According to r²SCAN, interstitial Si in cubic BAs (F-43m) (neutral) (remark: its structure depends on the supercell's size) has a smallest eigenvalue of the on-site force-constant matrix of Si of 5.8 eV/Å², a middle eigenvalue of the on-site force-constant matrix of Si of 21.6 eV/Å² and a largest eigenvalue of the on-site force-constant matrix of Si of 32.8 eV/Å².